- SrSnOTe (Pnma): r2SCAN+rVV10 shifted to the HSE06 gap refractive index at 589 nm (along a) 3.98, refractive index at 589 nm (along b) 4.72, refractive index at 589 nm (along c) 2.80